Computed values

r²SCAN+rVV10 predicts that a neutral Se vacancy in gamma-InSe (R3m) (site 3a at 0 0 0.49, Se-rich) has an unrelaxed E<sub>form</sub> of 3.06 eV and a change in total magnetic moment of 0.0 μB.
DFT (r2SCAN) predicts that a neutral C vacancy in Mn3GaC (Pm-3m) (C-rich) has an unrelaxed E<sub>form</sub> of 0.47 eV and a change in total magnetic moment of 0.5 μB.
DFT (r2SCAN) gives the neutral V<sub>B</sub> defect in scandium rhodium boride Sc<sub>2</sub>RhB<sub>6</sub> (No. 55) (site 4h at 0.02 0.29 0.5, B-rich) an unrelaxed E<sub>form</sub> of 2.21 eV and a change in total magnetic moment of 0.0 μB.
r²SCAN+rVV10 gives the neutral V<sub>Cs</sub> defect in CH<sub>3</sub>CsN<sub>2</sub>O (No. 19) (Cs-rich) an unrelaxed E<sub>form</sub> of 5.16 eV and a change in total magnetic moment of 1 μB.